Crystal  System  Method  Remark  Result
bare TiN(100) slab  reaction SiH3(NSi2H6) → SiH2(NSi2H6)* + H* at a full inhibitor layer of aniline (bound by aniline → C6H6N* + ½ H2; 4.5 per nm²), 10 Pa gas pressure, 1.78 nm² cell  transition-state theory on rev-vdW-DF2//r2SCAN+rVV10  not checked against measurements; with estimated vibrations  log10 of the reverse rate constant in s⁻¹ (250 °C) 12.9; log10 of the reaction probability per collision (250 °C) -22.8
bare (100) face of copper  reaction C4H9S* → C4H9* + S* at a full inhibitor layer of butanethiol (bound by BuSH → C4H9S* + ½ H2; 5.9 per nm²), surface cell area 1.01 nm²  transition-state theory on optB88-vdW//r2SCAN+rVV10  r2SCAN+rVV10 missed its lab check on layers' densities and losses; the products may lie far above their lowest places; with estimated vibrations  log10 of the reverse rate constant in s⁻¹ (250 °C) 9.2
bare (110) face of tungsten  reaction [C4H9S]* + SiH2I2 → I* + [C4H9S]SiH2I* at a full inhibitor layer of butanethiol (bound by BuSH → C4H9S* + ½ H2; 6.1 per nm²), less one molecule per cell,, 10 Pa gas pressure, 1.48 nm² cell  transition-state theory on r2SCAN+rVV10  not checked against measurements; a product has no bond to the surface, and might desorb; from a constrained structure, not a true saddle; other bonds change too; the reference layer relaxed to a lower form; the top may be a constrained point on the way into the layer; with estimated vibrations  log10 of the reverse rate constant in s⁻¹ (400 °C) -5.4